{"formula": "hexagonal La2O3", "case": "Al_La defect, charge -1, spin 1/2, about Cs symmetry, nucleus: La with 7 O at 2.37 to 2.83 Å, 3.9 Å from the atom with the most spin", "xc": "PBEsol on HSE06 geometries", "remark": "hardly checked against measurements for such a metal; the cell is far too small for this state; the orbital term is left out, and may be large; the isotropic part lacks core polarization", "¹³⁹La isotropic hyperfine coupling constant [MHz]": -3.53, "¹³⁹La dipolar hyperfine term A_dip (A∥ = A_iso + 2A_dip) [MHz]": 3.82}